DFT results

## a-InGaZnO4, O atom (bonded to 1 In, 1 Ga and 1 Zn; 2.74 Å from the defect) at interstitial H (charge -1; as H on metal; nearest metals In at 1.8 Å, Zn at 2.0 Å, In at 2.2 Å, In at 2.7 Å and Zn at 2.8 Å)
r²SCAN results
remark: not checked against measurements; a learned potential made the glass; usually not the lowest form at this charge; without the cell's charged background, about 0.2 eV higher per unit of positive charge; with the core hole its sign may differ
initial-state oxygen 1s core-electron binding energy minus its mean value in the film without defects: -0.05 eV
initial-state O 1s core-level shift (CLS) from the same atom's binding energy in the pristine structure: -0.15 eV